Simulation summary

formula & symmetry & system & functional & remark & result \\
\hline
monoclinic cesium tetraiodocadmate & P2$_1$/m & neutral vacant iodine site (Vac$_{\mathrm{I}}$) (3-fold site), 28-site supercell & GGA-PBEsol & - & mean outward shift of the defect site's first shell of neighbours -0.386 Å; largest shift of a host atom 0.456 Å \\
PtB & I4/mmm & (100) surface, 9.5 Å film & r2SCAN meta-GGA & - & surface energy 2.12 J/m2 \\
(001) Ag$_4$CaP$_2$ surface & P4$_2$/mnm & t$_{film}$ = 4.1 Å & HSE06 hybrid DFT & doubtful: it includes the strain energy of another functional's geometry & surface energy 0.67 J/m2 \\
TiScO & P4/nmm & - & SevenNet-l3i5 (machine-learned potential) & doubtful: it relaxed to a cell whose proportions differ from the given one's by over 8% & formation energy -1.88 eV/atom \\
Mg2Zn3S4Se & Cm & (010) surface, 5.9 Å film & HISS+SOC & - & electron affinity 2.88 eV \\
Pb$_4$S$_2$SeTe & Pm & neutral vacant sulfur site (Vac$_{\mathrm{S}}$) (site 1 of 2), 32-site supercell & mTASK & - & theoretical widest gap near the Fermi level 0.961 eV; theoretical gap between filled and empty levels 0.961 eV \\
RbAlSbH & R3m & - & r2SCAN+SOC & doubtful: it includes the strain energy of another functional's geometry & formation energy -0.46 eV/atom \\
NbRhCo4 & F-43m & - & GGA-PBEsol & - & density of states within about 0.4 eV of the Fermi level 1.339 states/eV per atom; spin polarisation near the Fermi level -52.18 %; largest spin moment on one atom 1.398 μB \\
Ga$_2$Zn$_3$Ag$_2$ & C2/m & - & r2SCAN meta-GGA & - & density of states within about 0.2 eV of the Fermi level 0.274 states/eV per atom \\
Cu$_2$AgMg & - & (100) surface slab, approximately 10 Å in thickness, {110}-oriented in the parent tetragonal frame, indium in place of the outermost silver & HSE06 hybrid DFT & - & work function 3.87 eV \\
VHf$_3$CN$_3$ & Amm2 & neutral vacant nitrogen site (Va$_{\mathrm{N}}$) (next to 4 Hf and 2 V), 32-site supercell, all Δμ = 0 relative to the elemental phases & r2SCAN+rVV10 & doubtful: it includes the strain energy of another functional's geometry & formation energy 3.07 eV \\
CuSc$_4$C$_2$Sb & P$\bar{6}$m2 & neutral antisite antimony on the copper sublattice (Sb$_{\mathrm{Cu}}$), 32-site supercell, all Δμ = 0 relative to the elemental phases & HSE06 hybrid DFT & doubtful: it includes the strain energy of another functional's geometry & formation energy -2.34 eV \\